* β-silicon nitride, Mn replacing Si, charge 0, spin 3/2, about Cs symmetry, nucleus: Mn with 4 N at 1.80 to 1.85 Å, part of the defect and with the most spin: DFT-HSE06 (remark: transition-metal guests' couplings missed their lab check; the orbital term is left out, and may be large) smallest-magnitude principal value of the ⁵⁵Mn hyperfine tensor -50.5 MHz, intermediate-magnitude principal value of the ⁵⁵Mn hyperfine tensor -65.4 MHz, ⁵⁵Mn hyperfine matrix eigenvalue with the largest absolute value -161 MHz, core-polarization (CP) term of the ⁵⁵Mn isotropic HFCC -228 MHz
* IGZO (P2/m), Mn replacing Ga, Ga and Zn ordered in rows, charge +2, spin 1, about Cs symmetry, nucleus: Mn with 5 O at 1.67 to 2.09 Å, part of the defect and with the most spin: DFT-HSE06 (remark: transition-metal guests' couplings missed their lab check; the orbital term is left out, and may be large) smallest-magnitude principal value of the ⁵⁵Mn hyperfine tensor 0.33 MHz, intermediate-magnitude principal value of the ⁵⁵Mn hyperfine tensor -154 MHz, ⁵⁵Mn hyperfine matrix eigenvalue with the largest absolute value -162 MHz, core-polarization (CP) term of the ⁵⁵Mn isotropic HFCC -253 MHz